Simulation summary

We ran DFT (PBEsol) on PbZn6S7 [#160] and found that its computed smallest valence-to-conduction band gap at the same k-point is 1.044 eV.